Computed values

With r2SCAN+rVV10, we obtain for a free-standing (001) film of 7 cation layers cut from polar orthorhombic (Pca21) HfO2 (polar axis c, bare, faces named by its polarization as cut) (remark: not checked against measurements; the film left that phase as it relaxed, and what it became depends on the search) an effective coordination number in cation layer 1 (counted from the polarization's positive face) of 4.9, an effective coordination number in cation layer 2 (counted from the polarization's positive face) of 6.3, an effective coordination number in cation layer 3 (counted from the polarization's positive face) of 6.6, an effective coordination number in cation layer 4 (counted from the polarization's positive face) of 6.6, an effective coordination number in cation layer 5 (counted from the polarization's positive face) of 6.4 and an effective coordination number in cation layer 6 (counted from the polarization's positive face) of 5.9.